Computed values

* SnCsSe3 (010) surface (P-1), outermost layer Cs, subsurface Se, from the bulk band edges: r2SCAN+rVV10 VBM depth below vacuum 4.7 eV
* TaRhO4 (100) surface (I41md), outermost layer O, subsurface RhTaO2, from the bulk band edges: HSE06 hybrid DFT VBM depth below vacuum 7.5 eV
* RuNiSrO6 (021) surface (C2), outermost layer O, subsurface O and Ni, from the bulk band edges: r2SCAN+U VBM depth below vacuum 6.0 eV
* NbNaS2 (10-10) surface (P63/mmc), outermost layer a half layer of NaNb, subsurface S, from the bulk band edges: r2SCAN meta-GGA VBM depth below vacuum 3.1 eV
* huntite-type terbium ferroborate (01-12) surface, outermost layer O, subsurface FeBO (out of TbFeB2O2), O and O, from the bulk band edges: r2SCAN+U (remark: 4f levels left out) VBM depth below vacuum 7.1 eV
* MgCaB14 (011) surface (Imma), outermost layer CaB2, subsurface 2 B, from the bulk band edges: HSE06 hybrid DFT VBM depth below vacuum 5.2 eV
* Ga2Ba3N4 (001) surface (Pnna), outermost layer 3 Ba, subsurface 2 N, from the bulk band edges: r2SCAN meta-GGA VBM depth below vacuum 2.1 eV
* Cu4Gd4Rb2S9 (001) surface (C2/m), outermost layer S, subsurface Gd, from the bulk band edges: r2SCAN meta-GGA VBM depth below vacuum 4.2 eV